Simulation summary

| compound | symmetry | system | method | remark | result |
|---|---|---|---|---|---|
| Bi2Te3-type diindium tritelluride | - | cell and coordinates from the r²SCAN meta-GGA | r²SCAN with spin–orbit coupling | without dispersion, so weakly bound layers or chains may lie too far apart | ballistic-limit conductance per cross-sectional area, current crossing the (0001) plane 0.181 ×10¹⁵ S/m²; ballistic-limit conductance per cross-sectional area, current crossing the (10-10) plane 0.107 ×10¹⁵ S/m²; ballistic-limit conductance per cross-sectional area, current crossing the (11-20) plane 0.106 ×10¹⁵ S/m²; ballistic-limit conductance per cross-sectional area, current crossing the (10-11) plane 0.109 ×10¹⁵ S/m² |
| Ta-Pd compound TaPd<sub>2</sub> | Immm | - | RPBE | not checked against measurements | ballistic-limit conductance per cross-sectional area, current crossing the (111) plane 0.855 ×10¹⁵ S/m²; mean ballistic G/A, averaged over all planes 0.760 ×10¹⁵ S/m² |
| LiMo6S8 | R-3 | r2SCAN structure | r²SCAN | - | ballistic-limit conductance per cross-sectional area, current crossing the (0001) plane 0.255 ×10¹⁵ S/m²; ballistic-limit conductance per cross-sectional area, current crossing the (10-10) plane 0.213 ×10¹⁵ S/m²; ballistic-limit conductance per cross-sectional area, current crossing the (11-20) plane 0.212 ×10¹⁵ S/m²; ballistic-limit conductance per cross-sectional area, current crossing the (10-11) plane 0.223 ×10¹⁵ S/m² |
| calcium platinum antimonide (CaPtSb) | Pnma | r²SCAN geometry, b < a < c setting | HSE06 | - | ballistic-limit conductance per cross-sectional area, current crossing the (111) plane 0.438 ×10¹⁵ S/m² |
| bcc cesium | - | cell and coordinates from the r²SCAN meta-GGA | PBEsol | - | ballistic-limit conductance per cross-sectional area, current crossing the (001) plane 0.241 ×10¹⁵ S/m²; ballistic-limit conductance per cross-sectional area, current crossing the (110) plane 0.235 ×10¹⁵ S/m²; ballistic-limit conductance per cross-sectional area, current crossing the (111) plane 0.246 ×10¹⁵ S/m² |
| gamma-zirconium monohydride | - | cell and coordinates from the r²SCAN meta-GGA | LAK | - | ballistic-limit conductance per cross-sectional area, current crossing the (001) plane 0.695 ×10¹⁵ S/m²; ballistic-limit conductance per cross-sectional area, current crossing the (100) plane 0.361 ×10¹⁵ S/m²; ballistic-limit conductance per cross-sectional area, current crossing the (110) plane 0.365 ×10¹⁵ S/m²; ballistic-limit conductance per cross-sectional area, current crossing the (101) plane 0.510 ×10¹⁵ S/m²; ballistic-limit conductance per cross-sectional area, current crossing the (111) plane 0.461 ×10¹⁵ S/m² |
| Ca2In | Pnma | r2SCAN structure, axes b < a < c | r²SCAN with spin–orbit coupling | - | ballistic-limit conductance per cross-sectional area, current crossing the (111) plane 0.173 ×10¹⁵ S/m² |
| Hf-Mo compound HfMo<sub>2</sub> | P6<sub>3</sub>/mmc | cell and coordinates from the r²SCAN meta-GGA | r²SCAN | - | ballistic-limit conductance per cross-sectional area, current crossing the (0001) plane 0.420 ×10¹⁵ S/m²; ballistic-limit conductance per cross-sectional area, current crossing the (10-10) plane 0.499 ×10¹⁵ S/m²; ballistic-limit conductance per cross-sectional area, current crossing the (11-20) plane 0.504 ×10¹⁵ S/m²; ballistic-limit conductance per cross-sectional area, current crossing the (10-11) plane 0.508 ×10¹⁵ S/m² |
| zirconium aluminum nitride (Zr<sub>3</sub>AlN) | Cmcm | crystal structure from r2SCAN, cell edges a, c, b in order of increasing length | r²SCAN | - | ballistic-limit conductance per cross-sectional area, current crossing the (111) plane 0.655 ×10¹⁵ S/m² |
| yttrium aluminum silicide (YAlSi) | Cmcm | crystal structure from r2SCAN, cell edges a, c, b in order of increasing length | r²SCAN with spin–orbit coupling | - | ballistic-limit conductance per cross-sectional area, current crossing the (001) plane 0.369 ×10¹⁵ S/m²; ballistic-limit conductance per cross-sectional area, current crossing the (100) plane 0.501 ×10¹⁵ S/m²; ballistic-limit conductance per cross-sectional area, current crossing the (010) plane 0.262 ×10¹⁵ S/m²; ballistic-limit conductance per cross-sectional area, current crossing the (110) plane 0.476 ×10¹⁵ S/m²; ballistic-limit conductance per cross-sectional area, current crossing the (101) plane 0.451 ×10¹⁵ S/m²; ballistic-limit conductance per cross-sectional area, current crossing the (011) plane 0.357 ×10¹⁵ S/m² |
| Ca-Pt-Ga compound CaPtGa | Pnma | r²SCAN geometry, b < a < c setting | r²SCAN | - | ballistic-limit conductance per cross-sectional area, current crossing the (001) plane 0.390 ×10¹⁵ S/m²; ballistic-limit conductance per cross-sectional area, current crossing the (100) plane 0.493 ×10¹⁵ S/m²; ballistic-limit conductance per cross-sectional area, current crossing the (010) plane 0.621 ×10¹⁵ S/m²; ballistic-limit conductance per cross-sectional area, current crossing the (110) plane 0.618 ×10¹⁵ S/m²; ballistic-limit conductance per cross-sectional area, current crossing the (101) plane 0.466 ×10¹⁵ S/m²; ballistic-limit conductance per cross-sectional area, current crossing the (011) plane 0.569 ×10¹⁵ S/m² |
| B33 ZrPd | - | crystal structure from r2SCAN, cell edges a, c, b in order of increasing length | PBEsol | the lattice has imaginary phonons at 295 K in one or more functionals | ballistic-limit conductance per cross-sectional area, current crossing the (111) plane 0.467 ×10¹⁵ S/m² |